Calculated properties

DFT-HSE06 predicts that the C_O–Ge_Zr center in monoclinic O₂Zr [P2₁/c] (most stable geometry for each charge state) (remark: not checked against measurements) has a lowest of the three principal elastic dipole components, charge +2, Fermi level pinned to the VBM (positive = lattice dilation) of -4.7 eV, an elastic dipole tensor, middle principal component, q = +2, EF at VBM, positive if the defect expands the lattice of 15.1 eV and a most positive principal value of the elastic dipole tensor for charge state +2, Fermi level pinned at the VBM (positive for an expansive defect) of 16.8 eV.

DD-r2SCAN predicts that the Zn_Ga–Zr_Ga center in β-Ga₂O₃ [C2/m] (most stable geometry for each charge state) (remark: the supercell may bias an open shell's anisotropy; not checked against measurements) has a lowest of the three principal elastic dipole components, charge +1, Fermi level pinned to the VBM (positive = lattice dilation) of 12.4 eV, an elastic dipole tensor, middle principal component, q = +1, EF at VBM, positive if the defect expands the lattice of 15.8 eV and a most positive principal value of the elastic dipole tensor for charge state +1, Fermi level pinned at the VBM (positive for an expansive defect) of 16.5 eV.